Calculations on the (110) surface of PtAgCu2 [Pmm2] (6.6 Å film) with PET-OMAD-S (machine-learned potential) yield a surface energy γ of 1.4 J/m^2. Calculations on the (001) surface of cristobalite-type germanium dioxide [P41212, tetragonal] (7.2 Å film) with PBE+D3 yield a surface energy γ of 1.5 J/m^2. Calculations on the (11-20) surface of HfVN2 [P-6m2] (8.9 Å film) with DFT-PBEsol (remark: doubtful: it includes the strain energy of another functional's geometry) yield a surface energy γ of 2.4 J/m^2. With PBEsol+D3(BJ), we obtain for the (001) surface of GeN4Si2 [P21/m, monoclinic] (13.6 Å film) (remark: doubtful: it includes the strain energy of another functional's geometry) a surface energy γ of 2.4 J/m^2. Calculations on the (010) surface of MoTaTiW [Cmm2, orthorhombic] (4.5 Å film) with DFT-PBE (remark: doubtful: it includes the strain energy of another functional's geometry) yield a surface energy γ of 2.6 J/m^2. With MACE-MPA-0 (machine-learned potential), we obtain for the (010) surface of CoFe3NiPd [Amm2, orthorhombic] (7.4 Å film) a surface energy γ of 2.1 J/m^2. Calculations on the (100) surface of lithium metagermanate (Li2GeO3) [Cmc21, orthorhombic] (9.7 Å film) with DFT-r2SCAN yield a surface energy γ of 0.7 J/m^2. With DFT (LDA), we obtain for the (11-20) surface of wurtzite indium arsenide (4.4 Å film) (remark: doubtful: it includes the strain energy of another functional's geometry) a surface energy γ of 0.5 J/m^2. Experimentally, InAs (F-43m) has a surface energy of 0.43 J/m² (single crystal, (110) face, indentation).